Crystal, Space group, System, Theory, Distance from Sn to P (the 4 nearest P) [Å], Stretching force constant between Sn and P (the 4 nearest P) [eV/Å²]
zinc-blende AlP, F-43m, "Sn on Al's site, charge +1", DFT (PBEsol), 2.50, 7.2